Simulation summary

Co2ScSn2 in Pmmn by r2SCAN meta-GGA → formation energy -0.23 eV per atom
CaPd4In2Ga in R-3m by r2SCAN meta-GGA → formation energy -0.64 eV per atom
Sc4Ni2Cu3 in P-3m1 by r2SCAN meta-GGA → formation energy -0.28 eV per atom
BiMg in C2/m by r2SCAN+rVV10 → formation energy -0.15 eV per atom
As2CsPa in R-3m by r2SCAN+rVV10 → formation energy -0.99 eV per atom
TiRhPdIn in F-43m by r2SCAN meta-GGA → formation energy -0.65 eV per atom
Ga2Ti in Cmmm by r2SCAN meta-GGA → formation energy -0.48 eV per atom
BSeCl in C2/m by r2SCAN+rVV10 → formation energy -0.57 eV per atom
Br2Cl4PuTl2 in C2/m by r2SCAN+rVV10 → formation energy -1.63 eV per atom
YCm3(PO4)4 in Cm by r2SCAN meta-GGA → formation energy -3.18 eV per atom
Pt5Sc3 in Cmmm by r2SCAN meta-GGA → formation energy -1.21 eV per atom
Ga8Pd3Sr3 in C2/m by r2SCAN meta-GGA → formation energy -0.58 eV per atom
CuLiO8Y4 in Cmmm by r2SCAN meta-GGA → formation energy -3.10 eV per atom
C4H4Br2CuN8O6 in P2_1/c by r2SCAN+rVV10 → formation energy 0.16 eV per atom
K2PtSTe in Imm2 by r2SCAN+rVV10 → formation energy -0.98 eV per atom
Cs4O12Pu3Rb in I4/mmm by r2SCAN+U → formation energy -2.41 eV per atom